Computed values

According to r²SCAN, AlMn5Ta4 (P4/mmm, No. 123) has a magnetization of 0.46 T and a spin polarization P at the Fermi energy of 11 %.
According to r²SCAN, MoNiPt14 (P4/mmm, No. 123) has a cell volume per atom of 15.0 Å³ per atom.
According to r²SCAN, NbZn6Zr2 (P6/mmm, No. 191) has an imaginary dielectric function ε_2 (interband only) at 0.5 eV of 34, an imaginary dielectric function ε_2 (interband only) at 0.75 eV of 28, an imaginary dielectric function ε_2 (interband only) at 1 eV of 24, an imaginary dielectric function ε_2 (interband only) at 1.25 eV of 21, an imaginary dielectric function ε_2 (interband only) at 1.5 eV of 26 and an imaginary dielectric function ε_2 (interband only) at 2 eV of 19.
According to r²SCAN, Ca4Ru6O19 (I23) has a G of 37.4 GPa, a Young modulus of 100 GPa, a ν of 0.34, a density ρ of 4.76 g cm⁻³, a B of 106 GPa and an elastic anisotropy (universal index) of 2.2.
According to r²SCAN, Al2SiZr (Cmcm, No. 63) has a CIELAB lightness L* of 84, an a* (CIELAB colour) of 0.00, a b* (CIELAB color) of 3 and a chroma C* of 3.
At the r²SCAN level, CuNi3Si2Sr2 (P3m1, No. 156) shows a bulk modulus K of 83 GPa.
At the r²SCAN+U level, Rb3V2Cl2F5 (I4/mmm) shows an energy separation to the next valence band of the same spin of 0.00 eV.
At the r²SCAN shifted to the HSE06 gap level, Cu2SSeTeZr (C2/m, No. 12) shows a refractive index n along [010] at λ = 589 nm of 3.12, a refractive index at 589 nm for light polarized at 25° to a of 3.34 and a n at 589 nm along the indicatrix axis 12° from the crystallographic c axis of 3.92.
According to r²SCAN, B2InMg2Rh5 (P4/mbm, No. 127) has an imaginary dielectric function ε_2 (interband only) at 0.5 eV of 60, an imaginary dielectric function ε_2 (interband only) at 0.75 eV of 47, an imaginary dielectric function ε_2 (interband only) at 1 eV of 24, an imaginary dielectric function ε_2 (interband only) at 1.25 eV of 18, an imaginary dielectric function ε_2 (interband only) at 1.5 eV of 15 and an imaginary dielectric function ε_2 (interband only) at 2 eV of 17.
At the r²SCAN level, Al4CaIr (Pmma, No. 51) shows a C44 of 74.6 GPa, a C55 of 50.2 GPa and a C66 of 81.6 GPa.
According to r²SCAN, ordered TiIn0.75Ga0.25 (P4/mmm, No. 123) (remark: metallic, and in good metals electrons carry most of the heat) has a Pugh's ductility index (B/G) of 1.63, a compressional wave velocity of 5.20 km s⁻¹, a shear wave velocity of 3.02 km s⁻¹, a mean sound velocity v_m of 3.35 km s⁻¹, a Debye temperature (Θ_D) of 379 K and a minimum lattice contribution to the thermal conductivity of 0.90 W/m·K.
At the r²SCAN level, NaBi3O2(PO4)2 (P1) shows an effective hole mass 20° away from the [1−10] direction of 1.4 m_0, a hole effective mass at 7° from the c axis of 5.4 m_0 and an effective hole mass along a direction tilted 14° from the normal to the b–c plane of 10 m_0.